| compound | symmetry | method | remark | top zone-centre optical mode [1/cm] |
|---|---|---|---|---|
| In3P2As | Pmn21 | DFT (PBEsol) | without LO-TO splitting | 329 |